{"compound": "Mg3MoN4", "space_group": "Cmcm", "method": "r²SCAN", "net moment [μB/atom]": 0.00}
{"compound": "Sc5B6C6", "space_group": "P-31m", "method": "GGA-PBE", "net moment [μB/atom]": 0.00}
{"compound": "Rb3BiF6", "space_group": "I4/m", "method": "r²SCAN", "net moment [μB/atom]": 0.00}
{"compound": "SrCO3", "space_group": "Ama2", "method": "GGA-PBE", "net moment [μB/atom]": 0.00}